* alpha-Al2O3, C replacing Al neighboring Zr replacing Al, defect charge +2, C3 point symmetry: DFT (r2SCAN) mean separation of the defect's carbon atom from 3 neighbouring oxygen atoms 1.298 Å, net spin magnetic moment 0 μ_B
* α-quartz SiO2 (space group P3221), C replacing Si neighboring P replacing Si, defect charge +1, C1 point symmetry: DFT (r2SCAN) mean separation of the defect's carbon atom from 3 neighbouring oxygen atoms 1.281 Å, defect bond length d_P-O (shortest) 1.463 Å, net spin magnetic moment 0 μ_B